Computed values

* baddeleyite-type hafnia, substitutional Sr on the Hf site complexed with a vacancy on the O sublattice, on the O site with 3 Hf neighbours at a mean 2.08 Å, net spin 1 μB at charge +1 and 0 μB at charge 0: HSE06 (remark: one charge is never the lowest (negative U); from an extrapolated curve; such barriers missed their lab check, and real ones can be far lower) classical electron capture barrier at charge +1 from the configuration coordinate diagram 2.08 eV